Simulation summary

formula & space group & system & method & remark & result \\
\hline
CHCHCHCHCCH adsorbed on N/Ti-terminated TiN(100) & - & - & RPBE//rev-vdW-DF2 & the same calculation in rev-vdW-DF2 missed its lab check & E_form using CH₄ gas and H₂ gas as references 10.51 eV \\
m-hafnium oxide & - & bromine-for-oxygen substitution (Br_O), at the O site with 3 Hf neighbors (average distance 2.08 Å), spin moment 0 μB in the +5 charge state and 1 μB in the +4 charge state & DD-r²SCAN & it has rearranged away from the named sites; a lower electronic state was found; one charge is never the lowest (negative U); an unsure charge correction; the host also self-traps holes; such values missed their lab check & vertical excitation energy from the VBM to the defect level, initial charge state +5 2.83 eV \\
bare silicon (100) with p(2×2) dimer buckling & - & one impact of a neutral 25 eV Ar atom, normal incidence, impact parameters 1.79 Å to top-layer Si and 0.84 Å to Si at depth 1.4 Å, slab at 0 K, depth measured from the topmost host atom, positive inward & r²SCAN molecular dynamics & one trajectory, not a mean & net potential-energy increase ΔE_p after 36.9 fs 8.86 eV; net potential-energy increase ΔE_p after 40.2 fs 8.96 eV; net potential-energy increase ΔE_p after 78.7 fs 12.92 eV; net potential-energy increase ΔE_p after 180.7 fs 16.39 eV; net potential-energy increase ΔE_p after 297.7 fs 12.96 eV; net potential-energy increase ΔE_p after 378.7 fs 9.27 eV \\
lanthanum-doped wurtzite Al₀.₇₅Sc₀.₂₅N (8.33% of cation sites) & - & (0001) layer biaxially strained by 0%, one quasi-random Al₃₂Sc₁₂La₄N₄₈ structure, one polar domain & LDA & not checked against measurements & stiffness coefficient C11 266 GPa; stiffness coefficient C12 146 GPa; stiffness coefficient C13 124 GPa; stiffness coefficient C33 221 GPa; stiffness coefficient C44 80 GPa \\
shorted metal-ferroelectric-metal structure of Pca2_1 HfO₂(001) with N-terminated ZrN(111) as top and bottom electrodes & - & NaCl-type ZrN strained onto a film of 8 cation planes, sharp-interface monodomain model, polarization relative to the cubic CaF₂-type structure & PBEsol on r²SCAN+rVV10 geometries & not checked against measurements; the electrode is strained by up to 6.9%; an electrode reconstructed & electric field across the film thickness (negative when opposing the polarisation) 6.4 MV/cm \\
gaseous ZrF3⁺ & - & singlet, cation of: zirconium trifluoride & ωB97X-D3(BJ) & - & zero-point energy correction 0.173 eV \\
the reaction CH3CH2C(O)CHCHCHCH* + O* → CH3CHC(O)CHCHCHCH* + OH* on Ni(111) & - & - & harmonic transition-state theory on r²SCAN+rVV10//rev-vdW-DF2 & the same calculation in rev-vdW-DF2 missed its lab check on barriers; close to its periodic image, so may depend on the cell's size; the barrier may be too low, as DFT didn't follow the whole path & 300 °C reverse rate constant per site at unit coverages, log10(k/s⁻¹) 5.8 \\
gas-phase reaction Cr(C2Me2)(CO)5 → Cr(C2Me2)(CO)4 + CO & - & C2Me2: 2-butyne & r²SCAN-D4//PBE0-D3(BJ) & this method missed its lab check & bond strength as the dissociation enthalpy at T = 298 K 76.8 kJ mol⁻¹ \\
am-InGaZnO₄ & - & Zn atom (with a share of the trapped electrons; neighbours O at 1.96, 1.99 and 2.11 Å; nearest metal Ga at 2.46 Å; 3.58 Å from the defect) at interstitial H (charge -1; as a hydroxyl; nearest metals In at 2.6 Å, Zn at 2.6 Å, Ga at 2.7 Å, In at 2.7 Å and In at 2.7 Å) & r²SCAN & such values missed their lab check; a learned potential made the glass; metals trap two of the electrons, and in HSE06 such forms are almost never as stable as charge +1 & ⁶⁷Zn quadrupole coupling constant (C_Q) 17.3 MHz; asymmetry parameter of the nuclear quadrupole interaction 0.17 \\
gaseous GaHEt2⁻ & - & doublet, anion of: diethylhydridogallium & ωB97X-D3(BJ) & the ion is at best metastable & Hirshfeld charge of the gallium atom -0.03 e; Hirshfeld net atomic charge of the lone H substituent at the central Ga -0.22 e; Hirshfeld partial charge of each Et group -0.37 e; net Hirshfeld spin population at the Ga site 0.73; Hirshfeld ρ_s of the terminal H at the central Ga 0.05; Hirshfeld spin population on each ethyl ligand 0.11 \\
fluorine-modified amorphous Al₂O₃ (bare starting surface, 2.7 substitutions/nm², each replacing one O with 2 F) & - & removal of one surface atom as AlF3(g), cell area 1.11 nm² & HSE06//r²SCAN+rVV10 & not checked against measurements; a rebuilt layer, which a real surface needn't reach; an upper bound; one patch of a glass that a learned potential made; the slab may be too thin & energy cost of removal at the easiest site found, with any ligands abstracted from the surface 4.45 eV \\
α-gallium oxide & - & hafnium-for-gallium substitution (Hf_Ga), [defect] = 1×10²⁰ cm⁻³, q = +1, ignoring scattering from mobile carriers & r²SCAN + T-matrix and Boltzmann transport & this method missed its lab check on dopants that give free carriers; the defect's scattering is probably a little low & average inverse phonon lifetime due to defects at 1.5 THz 1.2 ns⁻¹; average inverse phonon lifetime due to defects at 2 THz 5.8 ns⁻¹; average inverse phonon lifetime due to defects at 3 THz 150 ns⁻¹; average inverse phonon lifetime due to defects at 4 THz 82 ns⁻¹; average inverse phonon lifetime due to defects at 6 THz 57 ns⁻¹; average inverse phonon lifetime due to defects at 8 THz 99 ns⁻¹ \\
gaseous GaH2(OEt)⁻ & - & doublet, anion of: ethoxodihydridogallium & ωB97X-D3(BJ) & - & distance from the Ga centre to the nearest ligand H atom 1.614 Å; longest Ga(center)–H(ligand) distance 1.627 Å; r(Ga-O) 1.891 Å; θ_H-Ga-H 115 degrees; θ_min(H–Ga–O) 106 degrees; largest H–Ga–O bond angle 107 degrees \\
4H-silicon carbide & - & aluminum–oxygen complex (Al_Si–Oᵢ), 4H polytype, charge 0, spin 1/2, on the quasi-cubic site of Si, about Cs symmetry, nucleus: Si with 4 C at 1.82 to 1.88 Å, 1.82 Å from the atom with the most spin, mean of 2 alike & HSE06 & the isotropic part lacks core polarization & ²⁹Si HFC A_xx (principal value of smallest magnitude) 30.1 MHz; middle principal silicon-29 HFC value by magnitude 31.3 MHz; largest-magnitude principal component of A(²⁹Si) 33.4 MHz \\
Al₂NiSc & Cmcm & - & TASK & not checked against measurements & S_F, summed over both spins 18.9 Å⁻²; average Fermi velocity 5.86 ×10⁵ m/s; g(E_F), electronic density of states per atom at the Fermi level 0.364 states/(eV atom) \\
a (111) superlattice of perovskite SrTiO3 and BaTiO3 & - & 1 and 1 cation planes in turn, stress-free, space group R3m, pseudocubic axes a ≤ b ≤ c & r²SCAN+rVV10 & not checked against measurements; omits the quantum motion that keeps real SrTiO3 non-polar & mean polar displacement Δ_Ti along a 0.077 Å; mean Ti polar displacement along the b axis 0.077 Å; average polar shift of Ti in the c direction 0.077 Å \\
(100) surface of HfF₄ with one extra HfF₄ unit & - & ligand transfer F* + HCl → Cl* + HF, which hands Cl to the added Hf atom (originally bonded to 6 F), cell area 1.52 nm² & transition-state theory on ωB97M-V//r²SCAN+rVV10 & r2SCAN+rVV10 missed its lab check on barriers; the products lie above the transition state & log10 of the rate in s⁻¹ at which a free site reacts over the barrier with the gas at 1 Torr, 150 °C 2.5; log10 of the rate in s⁻¹ at which a free site reacts over the barrier with the gas at 1 Torr, 250 °C 2.4; log10 of the rate in s⁻¹ at which a free site reacts over the barrier with the gas at 1 Torr, 350 °C 2.4; log10 of the rate coefficient in s⁻¹ for crossing the activation barrier from the adsorbed state, 150 °C 7.8; log10 of the rate coefficient in s⁻¹ for crossing the activation barrier from the adsorbed state, 250 °C 8.8; log10 of the rate coefficient in s⁻¹ for crossing the activation barrier from the adsorbed state, 350 °C 9.5 \\
B4 Al₀.₆₇Sc₀.₃₃N with 2.08% cation deficiency and 2.08% nitrogen deficiency in the form of charge-compensating vacancies & - & cell and ions relaxed to zero stress, one Al₃₁Sc₁₆N₄₇ SQS cell, single ferroelectric domain & PBEsol & - & stiffness coefficient C11 273 GPa; stiffness coefficient C12 142 GPa; stiffness coefficient C13 122 GPa; stiffness coefficient C33 156 GPa; stiffness coefficient C44 91 GPa \\
V-phase Sc₂AlSi₂ & - & - & r²SCAN & - & a-axis lattice constant 6.585 Å; c 3.997 Å \\
reaction La(OH)₂(g) + e⁻ → La(OH)⁺(g) + OH⁻(g) + e⁻ & - & - & PBE0-D3(BJ)//ωB97X-D3(BJ) & not checked against measurements & thermodynamic energy threshold E_thr at 0 K 8.86 eV \\
gaseous [GaPh3]2 & - & - & PBE0-D3(BJ) & - & molecular dipole moment 0.00 D; orbital energy of the HOMO -7.04 eV; calculated E_gap (HOMO-LUMO) 5.00 eV; E_ZPVE 1434.0 kJ mol⁻¹; standard entropy S° at 298 K 861 J/(mol K); harmonic frequency of the strongest IR band 725 cm-1 \\
HfCp2Cl2 adsorbed on amorphous SiO2 with 4.1 F per nm² & - & coverage 0.69 per nm², intact & r²SCAN+rVV10 & one small patch, and a learned potential made the glass; the surface is metastable, as it has a lower form & E_def(surface) 0.04 eV; deformation energy of the adsorbate 0.01 eV; E_int between the deformed adsorbate and surface -0.79 eV; adsorption energy contribution from nonlocal vdW correlation -0.58 eV \\
the gas-phase dissociation HfH(vinyl)3 → HfH(vinyl)2 + C2H3 & - & - & CCSD(T)//ωB97X-D3(BJ) & not checked against measurements & bond dissociation energy at 0 K 3.79 eV \\
the aqueous conversion of [Zn(C3H4N2)(OH)(H2O)3]⁺ (trigonal bipyramidal, singlet, ligand bound by 1 ring N, protonated at ring N) to [Zn(C3H4N2)(OH)(H2O)2]⁺ (tetrahedral, singlet, ligand bound by 1 ring N, protonated at ring N) & - & balanced by liquid water; ligand, in any protonation state: imidazole & PBE0-D3(BJ)/SMD//B3LYP-D4 with no outer waters & not checked against measurements & ΔG° at 25 °C -7.1 kJ mol⁻¹ \\
Cu2O & Pn-3m & interstitial Zn & HSE06 & a lower state may be missing; spin-orbit coupling matters here, and is left out; this method missed its lab check & transition level ε(0/+) measured from the VBM 1.03 eV; transition level ε(0/+) measured down from the CBM 1.00 eV \\
trigonal yttrium oxyfluoride & - & carbon-for-oxygen substitution (C_O) & r²SCAN with HSE06 band edges & a charge may not be stable; such peaks were too low in GaN & peak emission energy E_em for electron capture at charge +2 (if radiative) 2.05 eV \\
AlH₂ + H⁻ channel of DEA to gaseous AlH₃ & - & - & B2GP-PLYP-D3(BJ)//ωB97X-D3(BJ) & not checked against measurements & thermodynamic energy threshold E_thr at 0 K 3.00 eV \\
atomic H adsorbed on Si-terminated hexagonal MoSi2(10-11) & - & - & rev-vdW-DF2 & - & d_min(H–Si), adsorbate H to surface Si 1.62 Å; d_min(H–Mo), adsorbate H to surface Mo 2.01 Å \\
ring-C6 adsorbed on Mo(110) & - & ring-C6: a ring of bare carbon atoms & rev-vdW-DF2 & this method missed its lab check & E_form using CH₄ gas and H₂ gas as references 7.74 eV \\
silicon loss from adsorbed SiCH₂CHCH₂ (SiCH₂CHCH₂* → CH₂CHCH₂* + Si*) on the Co/Si-terminated CoSi(100) slab & - & - & optB88-vdW//rev-vdW-DF2 & the same calculation in rev-vdW-DF2 missed its lab check & forward activation barrier from the adsorbed reactant 0.87 eV \\
the gas-phase dissociative electron attachment e⁻ + TeOF4 → TeOF3⁻ + F & - & - & ωB97M-V//ωB97X-D3(BJ) & not checked against measurements & thermodynamic energy threshold E_thr at 0 K -1.62 eV \\
(010) 180° domain wall in orthorhombic Pca21 Hf₀.₅Zr₀.₅O₂ & - & with the tetragonal pattern reversed and the polar layers in register, which is locally Pbca, cations ordered in planes that alternate along c, at +1% biaxial strain across the polar axis & HSE06 on r²SCAN+rVV10 geometries & not checked against measurements & domain wall energy 14.9 mJ/m²; DW motion barrier for a uniform one-step displacement of the whole wall, O confined to its cation tetrahedron 546.8 mJ/m² \\